First-principles data

According to RPBE on rescaled r²SCAN geometries, a free-standing (10-11) nanofilm (thickness 0.45 nm) of Ti [P6₃/mmc] (4-atomic-layer slab, Ti termination on both sides, each cut 0.37 Å above the adjacent layer, 300 K, current ∥ [11-2-3]) (remark: not checked against measurements; very sensitive to the Fermi level) has a ballistic conductance per unit width at E − EF = -0.2 eV of 2.51 G₀/nm, a ballistic conductance per unit width at E − EF = -0.1 eV of 1.55 G₀/nm, a ballistic conductance per unit width at E − EF = +0.1 eV of 1.85 G₀/nm and a ballistic conductance per unit width at E − EF = +0.2 eV of 4.03 G₀/nm.
At the PBEsol + non-self-consistent spin-orbit coupling on rescaled r²SCAN geometries level, a free-standing (001) nanofilm (thickness 0.73 nm) of HfSi₂ [Cmcm] (4-layer slab) shows a density of states at the Fermi level of 0.360 states/(eV atom).
According to r²SCAN ΔSCF on r²SCAN+rVV10 geometries, a surface Ti atom (bonded to 5 N, and to C of the adsorbate; 0.1 Å below the adsorbate-free surface's top heavy atom) beside intact adsorbed CF2 on bare TiN(100) (coverage 0.86 per nm²) (remark: its lab check passed, but had no case like this) has a ΔBE(Ti 2p3/2) vs. the substrate peak of 0.12 eV, an initial-state term of ΔEB(Ti 2p3/2) relative to the substrate line of 0.04 eV and a screening component of the substrate-referenced titanium 2p3/2 binding-energy shift of 0.08 eV.
According to DD-r²SCAN, the C self-interstitial complexed with substitutional vanadium on the Si site in 4H-SiC [P6₃mc] (lowest-energy structure taken separately for each charge) (remark: not checked against measurements) has a relaxation volume for q = -1, EF at the VBM of 13.9 Å3, a relaxation volume for q = -1, EF at the CBM of 13.4 Å3, a dΔE_f/dε for (001) in-plane biaxial strain (positive in tension), q = -1, εF = 0 at the VBM of -168 meV/% and a linear coefficient of E_f(ε) for uniaxial stress in the [100] direction, ε > 0 in tension, charge state -1, εF at the VBM of -67 meV/%.